bare rutile-type SnO2(110), band of the symmetric Mo-O stretch of O bonded to Mo and two Sn (one mode per cell) at the reacting site after the step MoO2Cl2 → MoO2Cl* + Cl*, cell area 1.3 nm²
functional: DFT-PBEsol
remark: not checked against measurements; the product may have lower forms
IR intensity per cell with the field normal to the surface: 43 km/mol

alpha-cristobalite SiO2 (101) surface carrying 4.9 × 10¹⁴ single silanols/cm², band of the Si-O stretch of OH bonded to Hf and Si (mixed with the torsion of OH bonded to Si; 2 modes per cell) at the reacting site before the step Hf-O-H* + AlMe3 → Hf-O-AlMe2* + CH4 (earlier: HfCl4 binds at O-H and loses Cl as HCl, then H2O replaces the grafted group's Cl with OH, releasing HCl (three times)), cell area 1.6 nm²
functional: DFT-PBEsol
remark: not checked against measurements; rough, from few k-points
IIR per cell (in-plane, x + y): 330 km/mol

surface-hydroxylated α-Al2O3(0001) with bridge-bonded OH at an areal density of 15.3 nm⁻², band of the antisymmetric deformation of CH3 bonded to C (2 modes per cell) at the reacting site after the step O-H* + Ru(EtCp)2 → O-Ru(EtCp)* + EtCpH, cell area 1.4 nm²
functional: r²SCAN+rVV10
remark: not checked against measurements; the product may have lower forms
IR intensity per cell with the field normal to the surface: 8.4 km/mol

β-Si3N4(0001) with 6.0 NH2/nm² and 6.0 NH/nm², band of the symmetric N-H stretch of weakly hydrogen-bonded NH2 bonded to Si (one mode per cell) at the reacting site after the step Ru(chd)(CO)3 → Ru(chd)(CO)2* + CO (chd = 1,3-cyclohexadiene), cell area 1.5 nm²
functional: DFT-PBEsol
remark: not checked against measurements; the product may have lower forms
IR intensity per cell with the field normal to the surface: 0.1 km/mol

bare Mo(110), band of the bend of CH bonded to two C and Mo (the 3rd highest in wavenumber of 3 such; 2 modes per cell) at the reacting site after the step C5H5* → C5H4* + H* (earlier: Cp is adsorbed alone), 1.1 nm² cell
functional: r²SCAN+rVV10
remark: not checked against measurements; the product may have lower forms
IR intensity per cell with the field normal to the surface: 16 km/mol

Si(100)-(2×1), with one H on each dimer atom, band of the bend of CH bonded to two C and Ru (mixed with the C-C stretch of CH bonded to two C and Ru; the 3rd highest in wavenumber of 5 such; 3 modes per cell) at the reacting site after the step Si-H* + Ru(EtCp)(dmpd) → Si-Ru(EtCp)* + Hdmpd (dmpd = 2,4-dimethylpentadienyl), 1.2 nm² cell
functional: rev-vdW-DF2
remark: not checked against measurements; the product may have lower forms
IR intensity per cell with the field normal to the surface: 17 km/mol

clean monoclinic HfO2(-111) surface, band of the symmetric Si-Cl stretch of Cl bonded to Si (mixed with the Si-Cl stretch of Cl bonded to Hf and Si; one mode per cell) at the reacting site after the step SiCl4 → SiCl3* + Cl*, cell area 1.3 nm²
functional: DFT-PBEsol
remark: not checked against measurements; the product may have lower forms
IR intensity per cell with the field normal to the surface: 21 km/mol

pristine Ru(0001) slab, band of the antisymmetric deformation of CH3 bonded to C (2 modes per cell) at the reacting site before the step Et* + H* → C2H6 (earlier: C2H6 dissociates at a bond to H), cell area 1.0 nm²
functional: DFT-PBEsol
remark: not checked against measurements
IR intensity per cell with the field normal to the surface: 2.2 km/mol

pristine Ir(111) slab, band of the C-O stretch of CO bonded to Co and Ir (one mode per cell) at the reacting site after the step CoCp(CO)2 → Co(C5H5)(CO)* + CO*, cell area 1.0 nm²
functional: r²SCAN+rVV10
remark: not checked against measurements; the product may have lower forms
IR intensity per cell with the field normal to the surface: 70 km/mol

β-Ga2O3(010) with no adsorbed species, band of the Mo-O stretch of O bonded to two Ga and Mo (mixed with the Ga-O stretch of O bonded to two Ga and Mo; skeletal bend at Ga bonded to five O; one mode per cell) at the reacting site after the step MoO2Cl2 → MoO2Cl* + Cl*, cell area 1.4 nm²
functional: DFT-PBEsol
remark: not checked against measurements; other bonds also changed, which the equation doesn't show; the product may have lower forms; rough, from few k-points
IIR per cell (in-plane, x + y): 750 km/mol

amorphous InGaZnO4 with 6.9 OH/nm², band of the O-H stretch of OH bonded to Ga (one mode per cell) at the reacting site before the step O-AlCl2* + H2O → O-AlCl(OH)* + HCl (earlier: AlCl3 monomer binds at O-H and loses Cl as HCl), cell area 1.2 nm²
functional: rev-vdW-DF2
remark: not checked against measurements; one small patch, and a learned potential made the glass
IR intensity per cell with the field normal to the surface: 8.5 km/mol

Si0.5Ge0.5(100), with OH on each dimer's Si and H on its Ge, on alternate sides of the row, band of the rock of CH3 bonded to N (mixed with the antisymmetric deformation of CH3 bonded to N; the highest in wavenumber of 3 such; 3 modes per cell) at the reacting site after the step O-H* + Hf(NMe2)4 → O-Hf(NMe2)3* + HNMe2, cell area 1.2 nm²
functional: r²SCAN+rVV10
remark: not checked against measurements; one random arrangement of the alloy; the product may have lower forms
IR intensity per cell with the field normal to the surface: 11 km/mol